According to RPA, on RPBE's structures, the (010) surface of SrNb2O4 (Pbcm) (sites: 1) has a hydrogen adsorption energy in the random phase approximation of 0.22 eV.

According to RPA, on RPBE's structures, the (111) facet of fcc Fe (Fm3̄m, no. 225) (sites: 1) has a hydrogen adsorption energy in the random phase approximation of -0.41 eV.

At the RPA, on RPBE's structures level, the (201) facet of HfZr₃N₄ (Cmmm, no. 65) (sites: 1) shows a hydrogen adsorption energy in the random phase approximation of -0.29 eV, a chlorine adsorption energy in the random phase approximation of -2.39 eV and a RPA adsorption energy difference ΔE_H* − ΔE_Cl* of 2.10 eV.

According to the study of adsorption in the RPA (on RPBE's orbitals and r2SCAN's structures), the (100) facet of Na₂CuP (Cmcm, no. 63) (sites: 1) has a hydrogen adsorption energy in the random phase approximation of 0.78 eV.

At the RPA, on RPBE's structures level, the (010) surface of ZrCoGe (Pnma) (sites: 1) shows a hydrogen adsorption energy in the random phase approximation of -1.02 eV, a ΔE_ads of OH at the RPA level of -2.21 eV and an adsorption energy difference (H minus OH) in the random phase approximation of 1.19 eV.

According to RPA, on RPBE's structures, the (112) surface of NiIn2 (I4/mmm) has a hydrogen adsorption energy in the random phase approximation of -0.43 eV, a ΔE_ads of CO at the RPA level of -1.32 eV and an adsorption energy difference (H minus CO) in the random phase approximation of 0.90 eV.

At the RPA, on RPBE's structures level, the (210) facet of FeB-type TiSi (sites: 1) shows a hydrogen adsorption energy in the random phase approximation of -0.13 eV.

At the RPA, on RPBE's structures level, the (001) facet of Pr₃Ru₂Ge₂ (Pbcm, no. 57) shows a hydrogen adsorption energy in the random phase approximation of -1.08 eV.

At the RPA, on RPBE's structures level, the (101̄0) facet of Li₂Pd₃Pb₃ (P6₃/mcm, no. 193) shows a hydrogen adsorption energy in the random phase approximation of -0.28 eV, a ΔE_ads of CO at the RPA level of -0.48 eV and an adsorption energy difference (H minus CO) in the random phase approximation of 0.20 eV.

At the RPA, on RPBE's structures level, the (100) facet of ε-Ag₃Sn (Pmmn, no. 59) (sites: 1) shows a hydrogen adsorption energy in the random phase approximation of 0.20 eV, a chlorine adsorption energy in the random phase approximation of -0.82 eV and a RPA adsorption energy difference ΔE_H* − ΔE_Cl* of 1.02 eV.

At the RPA, on RPBE's structures level, the (101) facet of L10 PdZn (P4/mmm, no. 123) (sites: 1) shows a hydrogen adsorption energy in the random phase approximation of -0.20 eV.

At the RPA, on RPBE's structures level, the (001) surface of Mg2Zr2Ag (I4/mmm) (sites: 1) shows a hydrogen adsorption energy in the random phase approximation of -0.16 eV.

According to RPA, on RPBE's structures, the (001) facet of BaPd₂GeAs (I4/mmm, no. 139) has a hydrogen adsorption energy in the random phase approximation of 0.01 eV.

According to RPA, on RPBE's structures, the (010) facet of HoRuGe (Pnma, no. 62) has a hydrogen adsorption energy in the random phase approximation of -0.76 eV.

According to RPA, on RPBE's structures, the (100) facet of rock-salt VC (Fm3̄m, no. 225) (sites: 1) has a hydrogen adsorption energy in the random phase approximation of 0.37 eV.

At the RPA, on RPBE's structures level, the (0001) facet of V₂SnC MAX phase (sites: 1) shows a hydrogen adsorption energy in the random phase approximation of -1.05 eV.

At the RPA, on RPBE's structures level, the (001) surface of Hf3Ni4Ge4 (Immm) shows a hydrogen adsorption energy in the random phase approximation of -0.82 eV, a ΔE_ads of CO at the RPA level of -1.97 eV and an adsorption energy difference (H minus CO) in the random phase approximation of 1.15 eV.

At the RPA, on RPBE's structures level, the (0001) facet of Sc₂Pd₃Ag₃ (P6₃/mmc, no. 194) shows a hydrogen adsorption energy in the random phase approximation of -0.45 eV.

At the RPA, on RPBE's structures level, the (001) surface of DyIr2Si2 (I4/mmm) shows a hydrogen adsorption energy in the random phase approximation of -0.27 eV.

At the RPA, on RPBE's structures level, the (111) facet of FeB (Cmcm, no. 63) (sites: 1) shows a hydrogen adsorption energy in the random phase approximation of -0.23 eV, a ΔE_ads of CO at the RPA level of -0.87 eV and an adsorption energy difference (H minus CO) in the random phase approximation of 0.65 eV.

At the RPA, on RPBE's structures level, the (110) facet of Cu₂TiAl (Fm3̄m, no. 225) (sites: 1) shows a hydrogen adsorption energy in the random phase approximation of -0.63 eV.

According to RPA, on RPBE's structures, the (001) facet of Pt₅AgSi (P4/mmm, no. 123) has a hydrogen adsorption energy in the random phase approximation of -0.42 eV, a ΔE_ads of CO at the RPA level of -1.54 eV and an adsorption energy difference (H minus CO) in the random phase approximation of 1.12 eV.

At the RPA, on RPBE's structures level, the (310) surface of Pd4CuGa (C2/m) shows a hydrogen adsorption energy in the random phase approximation of -0.46 eV, a ΔE_ads of CO at the RPA level of -1.23 eV and an adsorption energy difference (H minus CO) in the random phase approximation of 0.77 eV.

At the RPA, on RPBE's structures level, the (100) facet of HfZr₃O (Pm3̄m, no. 221) (sites: 1) shows a hydrogen adsorption energy in the random phase approximation of -0.79 eV.

According to RPA, on RPBE's structures, the (100) facet of Ru₂NbSi (Fm3̄m, no. 225) has a hydrogen adsorption energy in the random phase approximation of -0.57 eV.

At the RPA, on RPBE's structures level, the (111) surface of Na2O (Fm-3m) (sites: 1) (remark: relaxed again to a volume 10% larger than its try's) shows a hydrogen adsorption energy in the random phase approximation of -0.07 eV.

At the RPA, on RPBE's structures level, the (11-20) surface of Ni2Sn (P63/mmc) (sites: 1) shows a hydrogen adsorption energy in the random phase approximation of -0.65 eV, a sulfur adsorption energy in the random phase approximation of -1.78 eV and a RPA adsorption energy difference ΔE_H* − ΔE_S* of 1.13 eV.

At the RPA, on RPBE's structures level, the (0001) surface of Cr3AlC2 (P63/mmc) (sites: 1) shows a hydrogen adsorption energy in the random phase approximation of -0.79 eV.

At the RPA, on RPBE's structures level, the (112) facet of Pd₅InSi (P4/mmm, no. 123) (sites: 1) shows a hydrogen adsorption energy in the random phase approximation of -0.46 eV, a sulfur adsorption energy in the random phase approximation of -1.01 eV and a RPA adsorption energy difference ΔE_H* − ΔE_S* of 0.55 eV.

At the RPA, on RPBE's structures level, the (101) facet of PtCu (P4/mmm, no. 123) (sites: 1) shows a hydrogen adsorption energy in the random phase approximation of -0.60 eV.

At the RPA, on RPBE's structures level, the (010) surface of MgPd2 (Pnma) shows a hydrogen adsorption energy in the random phase approximation of -0.39 eV, a ΔE_ads of CO at the RPA level of -1.19 eV and an adsorption energy difference (H minus CO) in the random phase approximation of 0.80 eV.

At the RPA, on RPBE's structures level, the (101̄0) facet of Ta₅Al₃C (P6₃/mcm, no. 193) (sites: 1) shows a hydrogen adsorption energy in the random phase approximation of -0.80 eV.